First-principles data

With GW (G₀W₀@PBE), we obtain for diamond (carbon) (+3% uniaxial strain along [001]) a calculated band gap of 5.05 eV. Measurements on unstrained C (diamond, Fd-3m) find a band gap of 5.5 eV (300 K).
Calculations on SnSrRb2Br6 (space group No. 14) with SevenNet-0 (machine-learned potential) yield a bulk modulus of 15 GPa.